Calculated properties

1. YVNO (P4/mmm, tetragonal): DFT-r2SCAN electron band mass 0.37 m0